We ran r2SCAN on Ca3Ga2Ge3O12 [Ia-3d] and found that its electron DOS effective mass is 0.35 m0, its conduction band effective density of states N_c at 300 K is 5.3e+18 cm⁻³, its energy distance from the lowest conduction band to the next is 2.07 eV, its m_h* is 4.9 m0, its hole density-of-states effective mass is 7.9 m0 and its 300 K effective density of valence-band states N_V is 5.6e+20 cm⁻³.